Calculated properties

Within rev-vdW-DF2, the band of the Si-O stretch of O bonded to Hf and Si (mixed with the Hf-O stretch of O bonded to Hf and Si; motion of the slab's own bonds; one mode per cell) at the reacting site after the step O-HfCl3* + glycol → O-HfCl2(OCH2CH2OH)* + HCl (earlier: HfCl4 binds at O-H and loses Cl as HCl) on Q³ α-cristobalite SiO2(101) surface (4.9 SiOH nm⁻²) (slab model with a cell area of 1.6 nm²) (remark: not checked against measurements; the product may have lower forms) is found to have an integrated IR absorption intensity per cell, polarised along the surface normal of 300 km/mol.
Within PBEsol, the band of the Si-H stretch of SiH bonded to three Si (one mode per cell) at the reacting site before the step Cl* + H* → HCl(g) (at two top atoms that face each other across a trough (Ge-Cl and Ge-H)) on otherwise H-passivated (110) surface of Si (slab model with a cell area of 1.3 nm²) (remark: not checked against measurements; rough, from few k-points) is found to have an IIR per cell (in-plane, x + y) of 27 km/mol.
Within rev-vdW-DF2, the band of the antisymmetric C-H stretch of CH3 bonded to C (6 modes per cell) at the reacting site after the step SiH3(NiPr2) → SiH3* + NiPr2* on bare Ru(0001) (1.0 nm² cell) (remark: not checked against measurements; the product may have lower forms) is found to have an integrated IR absorption intensity per cell, polarised along the surface normal of 12 km/mol.
The band of the Al-O stretch of O bonded to Al, C and two Mo (mixed with the rock of CH3 bonded to C; skeletal bend at Mo bonded to Al, 10 Mo and O; the lower in wavenumber of 2 such; one mode per cell) at the reacting site after the step AlMe2(OiPr) → AlMe(OiPr)* + Me* on bare Mo(110) (1.1 nm² cell) was studied in PBEsol (remark: not checked against measurements; the product may have lower forms), where its integrated IR absorption intensity per cell, polarised along the surface normal equals 0.7 km/mol.
The band of the antisymmetric Si-N stretch of N bonded to Hf and two Si (one mode per cell) at the reacting site after the step N-H* + N-Hf(NH2)3* → (N)2Hf(NH2)2* + NH3 (earlier: HfCl4 binds at N-H and loses Cl as HCl, then NH3 replaces the grafted group's Cl with NH2, releasing HCl (three times)) on β-phase Si3N4 (0001) surface with areal densities of 6.0 NH2/nm² and 6.0 NH/nm² (slab model with a cell area of 1.5 nm²) was studied in r2SCAN+rVV10 (remark: not checked against measurements; the product may have lower forms), where its integrated IR absorption intensity per cell, polarised along the surface normal equals 36 km/mol.
Within PBEsol, the band of the O-H stretch of weakly hydrogen-bonded OH bonded to two Zn (one mode per cell) at the reacting site after the step O-H* + SiH3(NiPr2) → O-SiH3* + HNiPr2 on a-InGaZnO4 with 6.9 surface OH sites per nm² (slab model with a cell area of 1.2 nm²) (remark: not checked against measurements; one small patch, and a learned potential made the glass; the product may have lower forms) is found to have an integrated IR absorption intensity per cell, polarised along the surface normal of 17 km/mol.
The band of the torsion of OH bonded to Hf (mixed with the Hf-O stretch of OH bonded to Hf; 3 modes per cell) on hydroxylated monoclinic HfO2(-111), with 2.3 terminal OH and 2.3 bridging OH per nm² (1.3 nm² cell) was studied in PBEsol (remark: not checked against measurements), where its integrated IR absorption intensity per cell, polarised along the surface normal equals 150 km/mol.
The band of the Al-O stretch of OH bonded to two Al (2 modes per cell) at the reacting site after the step O-SiMe3* + ZnEt2 → O-ZnEt* + SiMe3Et (earlier: SiMe3(NMe2) binds at O-H and loses NMe2 as HNMe2) on hydroxylated α-Al2O3(0001) (15.3 bridging OH/nm²) (slab model with a cell area of 1.4 nm²) was studied in rev-vdW-DF2 (remark: not checked against measurements; the product may have lower forms; less sure, as it couples to atoms that were held), where its integrated IR absorption intensity per cell, polarised along the surface normal equals 36 km/mol.